We ran r2SCAN+rVV10 on an I atom (bonded to Ti, and to Hf of the surface; one of 3 alike) of intact adsorbed TiI4 on (-111)-oriented monoclinic HfO2 after surface hydroxylation (2.3 × 10¹⁴ terminal and 2.3 × 10¹⁴ bridging OH groups/cm²) (adsorbed at an areal density of 0.76/nm²) (remark: a bond of the surface opens) and found that its bond length d(I-Ti) is 2.70 angstrom, its interatomic distance of the I-Hf bond (adsorbate to substrate) is 3.31 angstrom and its z coordinate relative to the highest non-hydrogen atom of the slab without adsorbate is 1.4 angstrom.